Calculations on the reaction Ru(C2H5)Cp(CO)2* → Ru(C2H5)Cp(CO)* + CO* on Ru(10-15) precovered with 8.9 O per nm² (1.69 nm² cell) with RPBE//rev-vdW-DF2 (remark: the layer has a lower arrangement that the search missed; the barrier may be too high, as the path starts above the reactants' lowest state; the layer rearranges into a higher form than its reference, and a lower one may exist; the search may have missed a lower arrangement of the layer) yield an energy of the transition state relative to the gas-phase reactant of 0.52 eV.

Calculations on CH3CH(CH3)OH* dissociation to CH3CH(CH3)O* + H* on Br/Mo(110) with 5.3 Br atoms/nm² (1.12 nm² cell) with optB88-vdW//rev-vdW-DF2 (remark: the same calculation in rev-vdW-DF2 missed its lab check on clean surfaces' barriers; any barrier to entering the layer is left out) yield an energy of the transition state relative to the gas-phase reactant of -0.37 eV.